Computed values

F6LaRb3 in P42/mcm by DFT (r2SCAN) => volume 20.5 Å3/atom
Al2In4Pt5 in P3m1 by DFT (r2SCAN) => volume 17.7 Å3/atom